Calculations on [Sn(C₂O₄)₂(H₂O)₂] in water (octahedral, singlet, ligand bound by 4 carboxyl O; ligand, in any protonation state: oxalate) with ωB97M-V/SMD//B3LYP-D4 with 12 explicit outer waters yield a total charge on the outer waters from IAO population analysis of 0.37 e.
With ωB97M-V/SMD//B3LYP-D4 with 12 explicit outer waters, we obtain for aqueous [Sb(H2PO4)(OH)5]⁻ (octahedral, singlet, ligand bound by 1 phosphoryl O, protonated at phosphoryl O ×2; ligand, in any protonation state: phosphate) a total charge on the outer waters from IAO population analysis of -0.19 e.
With ωB97M-V/SMD//B3LYP-D4 with 12 explicit outer waters, we obtain for the aqueous [Bi(H₂PO₄)₂(H₂O)₄]⁺ ion (pentagonal pyramidal, singlet, ligand bound by 2 phosphoryl O, protonated at phosphoryl O ×4; ligand, in any protonation state: phosphate) a total charge on the outer waters from IAO population analysis of 0.46 e.
With ωB97M-V/SMD//B3LYP-D4 with 12 explicit outer waters, we obtain for the aqueous [Ce(C₇H₃NO₄)(H₂O)₆]⁺ ion (capped square antiprismatic, doublet, ligand bound by 2 carboxyl O and 1 ring N; ligand, in any protonation state: dipicolinate) a total charge on the outer waters from IAO population analysis of 0.16 e.
With ωB97M-V/SMD//B3LYP-D4 with 12 explicit outer waters, we obtain for aqueous [Sn(C2H3O2)(OH)(H2O)2] (seesaw, singlet, ligand bound by 1 carboxyl O; ligand, in any protonation state: acetate) a total charge on the outer waters from IAO population analysis of -0.06 e.
Calculations on the aqueous [PtCl(OH)₂(H₂O)]⁻ ion (four-coordinate square planar, total spin 0) with ωB97M-V/SMD//B3LYP-D4 with 12 explicit outer waters yield a total charge on the outer waters from IAO population analysis of -0.30 e.
With ωB97M-V/SMD//B3LYP-D4 with 12 explicit outer waters, we obtain for aqueous [CeF4(H2O)3]⁻ (capped trigonal prismatic, doublet) a total charge on the outer waters from IAO population analysis of -0.24 e.